Computed values

At the HISS level, Ti5Al2 (space group C2/m) (at 3 GPa) shows a theoretical band-gap energy of 0.00 eV. According to rVV10, Hf3SSe3Te2 (space group P3m1) has a lowest optical phonon frequency at Γ (imaginary shown as negative) of 17.48 1/cm. At the PET-OMat-S (machine-learned potential) level, CoFe₂ (space group P3̄m1, No. 164) (biaxially strained by -1.5% in the (0001) plane) shows a lowest optical phonon frequency at Γ (imaginary shown as negative) of 199.7 1/cm. According to HSE06, BaPd₂Sb (space group R3̄m, No. 166) (remark: without LO-TO splitting) has an ω_max(Γ) of 173 1/cm.